4Hb-tantalum(IV) sulfide, Al_Ta (site 1 of 2), substituted fraction x = 1/12 by r²SCAN+D3(BJ) -> substitution energy 0.81 eV
PtCoO2 delafossite, Be_Pt, substituted fraction x = 1/7 by HSE06 -> substitution energy -0.79 eV
Hf2Zr2S5Se3 in P3m1, P_S (site 5 of 5), substituted fraction x = 1/15 by r²SCAN+D3(BJ) -> substitution energy 3.04 eV
Nb2CSe2, P substituting for C in a sheet, 1 in 9 by PET-OMAD-S (machine-learned potential) -> substitution energy 0.18 eV
HfCo4Ag in F-43m, Cu_Ag, substituted fraction x = 1/4 by r²SCAN+rVV10 -> substitution energy -0.15 eV
MgTiIrPt in I-4m2, Ni_Pt, substituted fraction x = 1/8 by r²SCAN+rVV10 -> substitution energy 1.35 eV
HfSnS3Se in Imm2, Br substituting for S (site 1 of 3), 1 in 12 by PET-OMat-S (machine-learned potential) -> substitution energy -0.80 eV
ordered MoS1.75Te0.25 in P3m1, Fe_Mo (site 4 of 4), substituted fraction x = 1/12 by r²SCAN+rVV10 -> substitution energy 2.29 eV
TaWSSe3 in Cm, P_Se (site 1 of 6), substituted fraction x = 1/12 by r²SCAN (remark: doubtful: it includes the strain energy of another functional's geometry) -> substitution energy 1.50 eV
CaRuPtSi2 in I-4m2, Ga_Si, substituted fraction x = 1/10 by GGA-PBEsol -> substitution energy 0.71 eV
chalcopyrite AgAlSe2 in I-42d, Ga substituting for Ag, 1 in 8 by MACE-MPA-0 (machine-learned potential) -> substitution energy 0.77 eV
BeHfSi in P63/mmc, Ge substituting for Si, 1 in 24 by r²SCAN+SOC (remark: doubtful: it includes the strain energy of another functional's geometry) -> substitution energy 0.30 eV
TaMo8 in I4/mmm, W_Mo (next to 6 Mo and 2 Ta), substituted fraction x = 1/24 by SevenNet-0 (machine-learned potential) -> substitution energy -0.08 eV
AsP3 in Cm, Sb_As, substituted fraction x = 1/12 by SevenNet-l3i5+D3(BJ) (machine-learned potential) -> substitution energy -0.01 eV
SnGe2Si9 in Cm, Pb_Sn, substituted fraction x = 1/4 by MACE-MPA-0 (machine-learned potential) -> substitution energy 0.78 eV
A15 V3Pt in Pm-3n, Pb substituting for Pt, 1 in 8 by r²SCAN -> substitution energy 2.86 eV